Computed values

Task: estimate the DFT (PBEsol) result for hydrogen in an interstitial position in B3 aluminium phosphide (net charge +1 e) (remark: rough, as an atom is too loosely held to be harmonic; rough, as it relaxed to another structure than r2SCAN's; that move may be an artifact of one k-point).
Answer: H–P stretching force constant for the nearest P atom 15.5 eV/Å², H–Al stretching force constant for the nearest Al atom 1.5 eV/Å², bond-stretching force constant between hydrogen and its 2nd closest phosphorus atom 0.5 eV/Å² and H–Al stretching force constant for the 2nd to 3rd nearest Al atoms 0.3 eV/Å²